cation-substituted wurtzite AlN with 25 Mg and 25 Hf atoms per 100 cation sites and all dopants in every other cation layer perpendicular to the c axis, fully relaxed Al$_{24}$Mg$_{12}$Hf$_{12}$N$_{48}$ supercell; LDA (remark: the same calculation in r2SCAN+rVV10 missed its lab check); electromechanical coupling kt² 21.0 %